First-principles data

We ran HSE06+D3(BJ) on TaMo3Se7Cl (space group Amm2) (two dopants in close proximity) and found that its N(E) within ~0.4 eV of EF is 0.281 states/eV per atom.

When La7Pt2Te2 (space group Imm2) is calculated with vdW-DF3-opt2, the N(E) within ~0.4 eV of EF is 1.097 states/eV per atom.

We ran r²SCAN on Ti4Ag4Cu4AlGa3 (space group P-43m) and found that its N(E) within ~0.4 eV of EF is 0.501 states/eV per atom and its enthalpy of mixing ΔH_mix from the F-43m end members TiAgCuAl and TiAgCuGa is -0.146 meV per atom.

When selenium-site phosphorus (next to 1 Hf and 2 Ta) in TiHf2TaSe8 (space group C2/m) (1 of 24 replaced) is calculated with r²SCAN+D3(BJ), the N(E) within ~0.4 eV of EF is 0.323 states/eV per atom.

When Pd substituting for Ni in L10 NiFe (space group P4/mmm) (1 in 16) is calculated with r²SCAN, the N(E) within ~0.4 eV of EF is 0.623 states/eV per atom, the spin polarization around the Fermi energy is -57.11 %, the total magnetization of the cell is 56.41 μ_B and the maximum local spin moment is 3.004 μ_B.

We ran SCAN on hexagonal yttrium disilicide and found that its N(E) within ~0.4 eV of EF is 0.517 states/eV per atom.

When Fe substituting for Mo (site 3 of 4) in Hf2Mo2C3Si (space group P3m1) (25% Fe) is calculated with HSE, the N(E) within ~0.4 eV of EF is 0.277 states/eV per atom.

We ran HISS on zinc-site gold in Ti2ZnSb3 (space group P-4m2) (1 of 4 replaced) and found that its N(E) within ~0.4 eV of EF is 0.444 states/eV per atom.

When BaZnGa2Al (space group I-4m2) is calculated with GGA-PBEsol, the N(E) within ~0.4 eV of EF is 0.338 states/eV per atom.

We ran LDA on Au6Si (space group P4/mmm) and found that its N(E) within ~0.4 eV of EF is 0.316 states/eV per atom.

When TiPdZnAl (space group F-43m) is calculated with GGA-PBEsol, the N(E) within ~0.4 eV of EF is 0.648 states/eV per atom.

We ran GGA-PBEsol on carbon-site nitrogen in Sc2C (discandium carbide) (space group P-3m1) (1 of 9 replaced) and found that its N(E) within ~0.4 eV of EF is 0.839 states/eV per atom.